Calculated properties

| crystal | symmetry | functional | wavelength of the dip in reflectivity [nm] | dip reflectivity R_dip [%] |
|---|---|---|---|---|
| Ag₃ZnGa | C2/m, #12 | r²SCAN | 700 | 68 |
| RhInGa | P-62m, #189 | r²SCAN | 410 | 42 |
| Hf₂VPtN | P4/mmm, #123 | r²SCAN | 550 | 47 |
| Sc₃ZrNi₂ | Pmc2₁, #26 | r²SCAN | 460 | 45 |
| pyrite-type osmium(IV) oxide | - | r²SCAN | 430 | 0.0 |
| Sc₃Cu₂Au | P4/mmm, #123 | r²SCAN | 480 | 26 |
| Mn2RuSi | F-43m | r²SCAN | 570 | 47 |
| Sr₄Ge₅Si₂ | P2/m, #10 | r²SCAN | 400 | 42 |